DFT results

[r2SCAN+rVV10] ZrO2 (polar orthorhombic Pca2₁) doped with Y on 12.5% of the cation sublattice and charge-balanced by vacancies on 3.12% of O sites, (111) film, +2% biaxial strain, one Zr28Y4O62 SQS (remark: the polar phase is strongly distorted; a more distorted form of the stress-free polar phase is lower): effective coordination number of Y = 6.9